Computed values

* LaZn2Pt3 (No. 65): PBEsol (remark: doubtful: the k-mesh, or the interpolation on it, may be too coarse) density of states within about 0.2 eV of the Fermi level 0.530 states/eV per atom
* TlH (No. 225): PBE density of states within about 0.2 eV of the Fermi level 0.241 states/eV per atom, mean Fermi velocity 11.30 10⁵ m/s
* Zr2NiAuIn (No. 65), applied [001]–[010] shear of +1.2%: PBE density of states within about 0.2 eV of the Fermi level 0.586 states/eV per atom
* WRu2Co (No. 123), at the lattice parameters of TaRu2Co: PBEsol density of states within about 0.2 eV of the Fermi level 0.852 states/eV per atom, mean Fermi velocity 4.030 10⁵ m/s, largest spin moment on one atom 0.000 μB, Drude plasma energy (mean over directions) 5.768 eV, Drude plasma energy (in the basal plane) 5.941 eV, Drude plasma energy (along c) 5.407 eV
* Y2PTe2S (No. 164): LDA density of states within about 0.2 eV of the Fermi level 1.081 states/eV per atom
* Ti2RuCu (No. 11): LDA density of states within about 0.2 eV of the Fermi level 0.824 states/eV per atom
* Hf3Ru3BiAs2 (No. 143), ε_biax = +3% in the (0001) plane: PBEsol density of states within about 0.2 eV of the Fermi level 0.637 states/eV per atom, energy relative to the unstrained cell 22.66 meV/atom, mean in-plane stress, positive in tension 6.442 GPa
* CsCl-type AuZn: PBEsol density of states within about 0.2 eV of the Fermi level 0.233 states/eV per atom, mean Fermi velocity 15.22 10⁵ m/s, melting point 829.3 K; vs measured: melting point = 751 °C (β, CsCl type)
* MnFeNi2 (No. 119): PBEsol (remark: not the ground state) density of states within about 0.2 eV of the Fermi level 0.947 states/eV per atom, mean Fermi velocity 2.413 10⁵ m/s, spin polarisation near the Fermi level -20.21 %, largest spin moment on one atom 3.040 μB
* CaCu5-type lanthanum pentanickel, ε_biax = +3% in the (11-20) plane: PBEsol (remark: doubtful: the average over energy may be far from the value at the Fermi level itself, and can even change the other way) density of states within about 0.2 eV of the Fermi level 1.071 states/eV per atom
* ordered Hf0.4Ti0.6N (No. 166): PW91 (remark: doubtful) density of states within about 0.2 eV of the Fermi level 0.398 states/eV per atom
* BaLaZn2Ge2 (No. 187): PBE density of states within about 0.2 eV of the Fermi level 0.439 states/eV per atom
* MoSnSe4, ultrathin sheet: rSCAN density of states within about 0.2 eV of the Fermi level 0.541 states/eV per atom
* CoGe (cobalt monogermanide) (No. 166): PBE density of states within about 0.2 eV of the Fermi level 0.814 states/eV per atom, mean Fermi velocity 3.519 10⁵ m/s, spin polarisation near the Fermi level -22.46 %, largest spin moment on one atom 0.287 μB
* TaWCr2P4 (No. 38), at a pressure of 3 GPa: PBEsol density of states within about 0.2 eV of the Fermi level 0.441 states/eV per atom
* FeCoB2 (No. 11), +4.5% [001] uniaxial strain: revPBE density of states within about 0.2 eV of the Fermi level 0.632 states/eV per atom, spin polarisation near the Fermi level -65.72 %, largest spin moment on one atom 1.168 μB
* PdPt3Ge2Si2 (No. 6), ε_biax = +1.2% in the (001) plane: PBE density of states within about 0.2 eV of the Fermi level 0.257 states/eV per atom, energy relative to the unstrained cell 2.844 meV/atom, mean in-plane stress, positive in tension 2.380 GPa
* TiVZrS6, ultrathin sheet: PBEsol density of states within about 0.2 eV of the Fermi level 0.497 states/eV per atom, spin polarisation near the Fermi level 39.33 %, largest spin moment on one atom 0.483 μB
* TiWCN (P3m1), -2% uniaxial strain along [0001]: PBE density of states within about 0.2 eV of the Fermi level 0.372 states/eV per atom, mean Fermi velocity 2.363 10⁵ m/s, spin polarisation near the Fermi level -3.97 %, largest spin moment on one atom 0.380 μB
* MnFe3 (No. 123): PBEsol density of states within about 0.2 eV of the Fermi level 1.019 states/eV per atom, spin polarisation near the Fermi level 43.05 %, largest spin moment on one atom 2.200 μB
* hcp lanthanum metal, ε_biax = +2% in the (0001) plane: PBE (remark: doubtful) density of states within about 0.2 eV of the Fermi level 2.077 states/eV per atom, energy relative to the unstrained cell 4.317 meV/atom
* TaNb2N3 (Amm2): PBE density of states within about 0.2 eV of the Fermi level 0.090 states/eV per atom
* TiSn2S3Se3 (P3m1), -2.4% biaxial strain in the (0001) plane, other dimensions held: LDA density of states within about 0.2 eV of the Fermi level 0.111 states/eV per atom
* WMoIrPt (Pmm2): revPBE density of states within about 0.2 eV of the Fermi level 0.514 states/eV per atom, mean Fermi velocity 5.299 10⁵ m/s